formula & space group & case & experimental value & theory & remark & result \\
\hline
CoPt$_{3}$Ni$_{4}$ & P4/mmm & - & - & EAM (force field) & without LO-TO splitting & highest zone-center phonon 288 cm⁻¹ \\
Zn$_{7}$Se$_{5}$Te$_{2}$ & R3m & - & - & PBEsol & - & bulk modulus 60 GPa \\
Ta$_{6}$Cr$_{2}$MoCo$_{3}$ & Immm & - & - & PBEsol & - & magnetic moment 0.2 μB per atom \\
PdCu$_{4}$ & I4/m & +2.25% strain along [001], no Poisson relaxation & - & vdW-DF-C09 & - & density of states within about 0.2 eV of the Fermi level 0.315 states/eV per atom; energy relative to the unstrained cell 3.819 meV/atom; uniaxial stress, positive in tension 4.289 GPa \\
α-bismuth oxide & P2$_{1}$/c & under biaxial strain of -0.8% in the (001) plane & unstrained Bi2O3 (α (bismite), P21/c): refractive index = 2.42 (at 589 nm) & r2SCAN+D4 & - & mean electronic relative permittivity 5.986; long-wavelength refractive index (mean over directions) 2.447 \\
Sb$_{4}$Se$_{3}$ & Pnma & - & - & r2SCAN+D3(BJ) & - & calculated smallest direct gap 1.439 eV \\
manganese aluminum (MnAl) & Pm$\bar{3}$m & under biaxial strain of -1.6% in the (110) plane & - & LDA & - & volume 12 Å³ per atom \\
Pb$_{2}$FeNbO$_{6}$ & Fm$\bar{3}$m & - & PbFe0.5Nb0.5O3 (alloy, rhombohedral perovskite, R3): ordered moment = 0.8 μB (polycrystal, for Fe, 77 K, neutron diffraction) & PBEsol & not the ground state; doubtful: two programs disagree under PBEsol & spin polarisation near the Fermi level 1.07 %; largest spin moment on one atom 3.835 μB \\
CuHg$_{2}$InSe$_{4}$ & I$\bar{4}$ & under biaxial strain of +0.5% in the (001) plane & - & PBEsol & - & lowest optical phonon at the zone centre (negative if imaginary) 29.39 cm⁻¹ \\
ordered Zr$_{0.5}$Ti$_{0.5}$Au$_{4}$ & P4/m & - & - & BEEF-vdW & - & density of states within about 0.4 eV of the Fermi level 0.650 states/eV per atom; highest zone-centre vibration of the computed cell 188.7 cm⁻¹; energy of mixing from TiAu4 and ZrAu4 in the I4/m structure 0.338 meV/atom \\
KAlSe$_{2}$ & I4/mcm & - & - & r2SCAN & - & volume 26 Å³ per atom \\
ordered Cs$_{0.25}$K$_{0.75}$H & I4/mmm & 3 GPa & - & PBEsol & - & static dielectric constant 10 \\
RbScC$_{2}$O$_{6}$ & R$\bar{3}$ & - & - & HSE06 & - & calculated band gap 5.6 eV \\
AlBP2 & P-4m2 & - & - & PET-MAD-S 1.6 (machine-learned potential) & - & volume 16 Å³ per atom \\
Y$_{3}$GeS$_{2}$ & P$\bar{3}$m1 & - & - & PBEsol & - & resistivity times mean free path, ρλ (along c) 22.74 10⁻¹⁶ Ω m² \\
LaHfNbO$_{6}$ & P$\bar{3}$1c & - & - & LDA & doubtful: it includes the strain energy of another functional's geometry & formation energy -3.6 eV per atom \\
vacancy-ordered double perovskite cesium hexachloroplumbate(IV) & Fm$\bar{3}$m & - & - & HSE06 & - & calculated band gap 2.8 eV \\
MnRu4Ga3 & R-3m & - & - & PET-OMat-S (machine-learned potential) & not the ground state & bulk modulus 196 GPa \\
Rb$_{3}$NbSeTe$_{3}$ & R3m & under biaxial strain of -2.4% in the (0001) plane & - & r2SCAN & - & energy relative to the unstrained cell 3.222 meV/atom; mean in-plane stress, positive in tension -0.500 GPa \\
SrIrCuZn & R3m & -0.5% [1$\bar{1}$00] uniaxial strain & - & r2SCAN & - & volume 21 Å³ per atom \\
Ti$_{2}$Co$_{3}$NiAl$_{6}$ & I4mm & - & - & optB88-vdW & - & density of states within about 0.4 eV of the Fermi level 0.630 states/eV per atom \\
ZrAuGa$_{2}$ & P4/mmm & - & - & optB88-vdW & - & density of states within about 0.2 eV of the Fermi level 0.378 states/eV per atom; mean Fermi velocity 6.139 10⁵ m/s \\
TiP-type zirconium monoarsenide & - & initially P63/mmc & - & HSE06 & doubtful: it includes the strain energy of another functional's geometry & formation energy -1.3 eV per atom \\
KRhS2 & R-3m & - & - & PET-MAD-S 1.6 (machine-learned potential) & without LO-TO splitting & highest zone-center phonon 331 cm⁻¹ \\
SrAlPd$_{2}$Ga & I$\bar{4}$m2 & - & - & r2SCAN+rVV10 & - & volume 20 Å³ per atom \\
ScAgSe$_{2}$ & P2/m & - & - & PBEsol & - & lowest optical phonon at the zone centre (negative if imaginary) 32.74 cm⁻¹ \\
SrCaGe & F$\bar{4}$3m & - & - & HSE06 & - & formation energy -0.6 eV per atom \\
Ti$_{5}$MoAl$_{2}$C$_{4}$ & P$\bar{3}$m1 & - & - & optPBE-vdW & - & formation energy -0.7 eV per atom \\
BaSrCu$_{2}$As$_{2}$ & P$\bar{3}$m1 & in the BaSrPt$_{2}$As$_{2}$ lattice & - & HSE06 & - & density of states within about 0.2 eV of the Fermi level 0.069 states/eV per atom \\
Sr$_{3}$STe$_{2}$ & P$\bar{3}$m1 & - & - & evGW0@r2SCAN & - & calculated smallest direct gap 3.949 eV \\
Na$_{4}$Be$_{4}$AsP$_{3}$ & I4mm & 9 GPa & - & PBEsol & - & calculated smallest direct gap 1.469 eV \\
Ca$_{2}$CdSbBi & Cmc2$_{1}$ & - & - & HSE06 & - & calculated band gap 0.7 eV \\